DFT results

| crystal | case | functional | remark | Ga–O interatomic distance for the new bond in the product structure [Å] |
|---|---|---|---|---|
| hydroxylated monoclinic HfO2(-111), with 2.3 terminal OH and 2.3 bridging OH per nm² | reaction O-H* + GaMe3 → O-GaMe2* + CH4 (first ligand exchange), 1.31 nm² cell | r2SCAN+rVV10 | other bonds change too | 1.85 |